We ran LDA on a Pt atom occupying a Pd lattice site (PtPd) in In5PdZr [P4/mmm] (1-in-4 replacement) (remark: doubtful: it includes the strain energy of another functional's geometry) and found that its substitution energy E_sub is -0.04 eV. When Ba5S6Sn [C2/m] is calculated with PET-OMat-S (machine-learned potential), the B0 is 41 GPa.